compound  space group  system  functional  remark  result  expt.
MgAl2SiP4  Pc  -  r²SCAN  -  E$_{form}$ -0.61 eV/atom  -
AgAs$_{6}$LiSi$_{3}$Sn$_{2}$  I222, No. 23  temperature: 300  r2SCAN+rVV10  -  κ$_{L}$ along c at room temperature (r2SCAN-BTE) 1.85 W/mK  -
K4Hf2(O2)F10  C2/m  -  BSE on r2SCAN  -  linear dichroism in O K-edge XAS 17.99 Mb; BSE core-exciton binding energy of the first O K-edge peak 6.6 eV  -
kesterite Ag$_{2}$SnTe$_{4}$Zn  -  temperature: 300  r²SCAN  -  lattice thermal conductivity along the most conductive direction at room temperature (BTE, r2SCAN) 1.78 W/mK; isotope-pure κ$_{ph}$ at room temperature, averaged over directions (BTE, r2SCAN) 1.74 W/mK; τ$_{4ph}$⁻¹/τ$_{tot}$⁻¹ for heat-carrying modes (r2SCAN-BTE, T = 300 K) 25.3 %; phonon mean free path at 50% cumulative lattice thermal conductivity at room temperature (BTE, r2SCAN) 118.1 nm; κ$_{lat}$ along the a axis at room temperature from the phonon Boltzmann equation in r2SCAN 1.71 W/mK; phonon thermal conductivity along b at room temperature from r²SCAN Boltzmann transport calculations 1.71 W/mK  -
Mn8FeGe7N16  P-4  -  r²SCAN  -  largest atomic magnetic moment 3.78 Bohr magnetons; spontaneous magnetization 0.12 T; absolute DOS spin polarization at E$_{F}$ 96 %; energy gain of the FM state over the most stable alternative spin configuration -323 meV per magnetic atom  -
CsNpO4  Pbcm  -  r²SCAN  -  E$_{form}$ -2.63 eV/atom  -
ordered GeTe$_{0.75}$S$_{0.25}$  C2/m, No. 12  -  r2SCAN+rVV10  -  magnetic moment per atom 0.00 μB per atom  -
NiWO(PO4)2  Pnma  -  r2SCAN+U  -  E$_{form}$ -2.16 eV/atom  -
H$_{3}$Li$_{2}$Pd$_{2}$  P4/mmm, No. 123  -  r²SCAN  -  calculated bandgap energy 0.00 eV  -
V2N  P42/mnm  -  r²SCAN  -  E$_{form}$ -1.00 eV/atom  V2N (P-31m): formation enthalpy = -264.5 kJ/mol (298 K)
Ti2NbTe6  P-31m  -  r2SCAN+D4  -  calculated bandgap energy 0.00 eV  -
(0001) GeTc$_{6}$V surface  P-6m2, No. 187  -  r²SCAN  -  specific surface energy 2.05 J m⁻²  -
(10-11) Bi$_{2}$O$_{12}$Sr$_{2}$Ti$_{3}$Zn surface  R3, No. 146  -  r²SCAN  perhaps lowered by a distortion  specific surface energy 0.99 J m⁻²  -
AlLaOP$_{2}$Zn  P6$_{3}$mc, No. 186  -  HSE  -  volume per atom 19.4 Å³ per atom  -
CsKGa2O4  Pbca  -  r2SCAN+rVV10  -  crystallographic density D$_{x}$ 4.76 g/cc; energy above the convex hull of competing phases 23 meV atom⁻¹; cohesion energy 4.41 eV/atom  -
C14 Laves phase ScTc2  P63/mmc  -  r²SCAN  -  crystallographic density D$_{x}$ 7.95 g/cc; energy above the convex hull of competing phases -111 meV atom⁻¹; cohesion energy 5.84 eV/atom; DOS at E$_{F}$ 1.04 per eV per atom  -